1. Sn4STe3 (C2/m): r2SCAN meta-GGA average nearest-neighbor distance at the 6-coordinate Sn site 3.119 Å
2. Sn$_{3}$TeS$_{3}$Se$_{2}$ (Cm): r²SCAN+D3(BJ) average nearest-neighbor distance at the 6-coordinate Sn site 2.683 Å
3. HfSnS3Se (Cm): r²SCAN+D3(BJ) average nearest-neighbor distance at the 6-coordinate Sn site 2.624 Å
4. Sn$_{2}$SSe$_{3}$ (C2/m): rVV10 average nearest-neighbor distance at the 6-coordinate Sn site 2.744 Å
5. SnAu2Sb (Pm): r2SCAN meta-GGA average nearest-neighbor distance at the 6-coordinate Sn site 2.887 Å
6. Hf$_{3}$SnSe$_{6}$Te$_{2}$ (P2/m): r²SCAN+D3(BJ) average nearest-neighbor distance at the 6-coordinate Sn site 2.843 Å
7. Sn3SSe2 (C2/c): DFT (PBEsol) average nearest-neighbor distance at the 6-coordinate Sn site 2.940 Å
8. SnLa$_{2}$TiO$_{6}$ (P2$_{1}$/c): HSE06 hybrid DFT average nearest-neighbor distance at the 6-coordinate Sn site 2.446 Å
9. SnSbTe$_{3}$ (P2$_{1}$/m): r²SCAN+rVV10 average nearest-neighbor distance at the 6-coordinate Sn site 3.063 Å
10. Mg$_{2}$SnO$_{4}$ (C2/m): r2SCAN meta-GGA average nearest-neighbor distance at the 6-coordinate Sn site 2.090 Å
11. CoSn$_{2}$I$_{6}$ (C2/m): r²SCAN+rVV10 average nearest-neighbor distance at the 6-coordinate Sn site 3.159 Å
12. SnTaF6 (Fm-3m): r2SCAN meta-GGA (remark: doubtful: two programs disagree under PBEsol) average nearest-neighbor distance at the 6-coordinate Sn site 2.433 Å
13. Cs$_{2}$SnF$_{6}$ (P-3m1): r2SCAN meta-GGA (remark: doubtful: two programs disagree under PBEsol) average nearest-neighbor distance at the 6-coordinate Sn site 1.979 Å
14. HfSnSe4 (P2/m): r²SCAN+D3(BJ) average nearest-neighbor distance at the 6-coordinate Sn site 2.714 Å
15. Sn2TiSe4Te2 (C2/m): r²SCAN+D3(BJ) average nearest-neighbor distance at the 6-coordinate Sn site 2.847 Å
16. K$_{2}$Na$_{2}$SnO$_{4}$ (C2/m): HSE06 hybrid DFT average nearest-neighbor distance at the 6-coordinate Sn site 2.159 Å
17. SnGe$_{2}$Br$_{6}$ (C2/m): r²SCAN+rVV10 average nearest-neighbor distance at the 6-coordinate Sn site 2.975 Å
18. Sn$_{2}$ZnO$_{3}$ (C2/m): r2SCAN meta-GGA average nearest-neighbor distance at the 6-coordinate Sn site 2.709 Å
19. SnTeSe$_{4}$ (C2/m): r²SCAN+D3(BJ) average nearest-neighbor distance at the 6-coordinate Sn site 2.726 Å
20. Sn$_{6}$S$_{5}$Te (C2/m): r2SCAN meta-GGA average nearest-neighbor distance at the 6-coordinate Sn site 2.972 Å